Calculated properties

| Crystal | Symmetry | System | Functional | Lithium vacancy migration energy Em (machine-learning interatomic potential) [eV] |
|---|---|---|---|---|
| Li2AgAsSe4 | I-42m | ion: Li, by: vacancy, directions: 1 | a learned potential (on structures that it relaxed and DFT didn't) | 0.44 |